compound; space group; system; functional; remark; result
RbBrCl2; P63/mmc; Se(Br) center, 1 out of 8; DFT-HSE06; -; "calculated gap between filled and empty levels 1.575 eV; net spin moment of the cell 1 μB; largest spin moment on one atom 0.534 μB"
L12 Ag3In (111) surface; -; 9.6 Å thick layer; PET-MAD-S 1.6 (machine-learned potential); -; surface energy 0.7 J/m2
Ti3Nb2Al2C3; R-3m; neutral V(Al) center, cell size N_atoms = 40; DFT-r2SCAN; -; density of states within about 0.4 eV of the Fermi level 0.409 states/eV per atom
Na2AgAuPb2Se4; P-1; -; BEEF-vdW; -; "hole mass (harmonic mean over directions) 0.588 m_e; energy of mixing from NaAuPbSe2 and NaAgPbSe2 in the P2/c structure -2.511 meV/atom"
Cr2Se2ClI; Pmm2; -; rSCAN; -; largest spin moment on one atom 3.148 μB
ordered Mg0.4Cd0.6S; R3m; Ag(Mg) center (site 1 of 2), 1 out of 8; MACE-MPA-0 (machine-learned potential); -; substitution energy 2.9 eV
SrAsP2; Cm; -; DFT-r2SCAN; -; formation energy -0.7 eV/atom
MnFeHfSi2 (100) surface; I-4m2; 7.4 Å thick layer; HLE17; doubtful; work function 5.1 eV
Be12Au; I4/mmm; Li(Au) center, 1 out of 4; r2SCAN+SOC; -; density of states within about 0.4 eV of the Fermi level 0.229 states/eV per atom
Rb2NaAs; P63/mmc; -; DFT-HSE06; -; "lattice constant a 5.432 Å; lattice constant c 11.39 Å; density 3.066 g/cm³; mean distance to the nearest neighbour 3.385 Å; mean distance from Rb to its 11 nearest neighbours 3.685 Å"
YPd7Si2; I4/mmm; (100) surface, 4.0 Å film; r2SCAN+D3(BJ); -; density of states within about 0.2 eV of the Fermi level 0.432 states/eV per atom
NbTe2 (niobium(IV) telluride); P-6m2; two-dimensional (2D) nanosheet, 1 layer thick; HSE06+D3(BJ); doubtful: it includes the strain energy of another functional's geometry; formation energy -0.3 eV/atom
LaPt2Zn4; P42/mnm; -; DFT-PBEsol; -; volume 17 Å³/atom
InSb5Te9; P3m1; neutral V(Te) center (site 4 of 9), 45-atom supercell, referenced to the pure elements; r2SCAN+rVV10; -; formation energy 1.6 eV
TlTaF6; R-3m; neutral Ta interstitial, 24-atom cell; DFT-PBEsol; -; "calculated widest gap near the Fermi level 2.221 eV; calculated gap between filled and empty levels 0.588 eV"
LuLaO2; R-3m; (11-20) surface, 10.1 Å film; SG4; -; work function 2.8 eV